According to DFT-PBEsol, the (111) surface of K (Im-3m) (7.5 Å film) has a mean distance to the nearest neighbour of 4.430 Å, a distance between the film's outermost nuclei of 5.954 Å and a shortest distance between two atoms of 4.425 Å. According to DFT-PBEsol, the HfO2(100) surface (Pca2_1) (film thickness 5.2 Å) has a mean distance to the nearest neighbour of 1.964 Å, a distance between the film's outermost nuclei of 4.313 Å and a shortest distance between two atoms of 1.918 Å.